TlZnSbBr₆ in #149, lattice parameters set to TlCdSbBr₆ values by HSE06 hybrid DFT → electron effective mass m* 0.72 m₀
Au₂CdSiSe₃Te in #8 by LMBJ → electron effective mass m* 0.15 m₀
Sr₃TaN₃ in #63 by vdW-DF2 → electron effective mass m* 0.83 m₀
NaNbO₂ in #187 by MGGAC → electron effective mass m* 1.00 m₀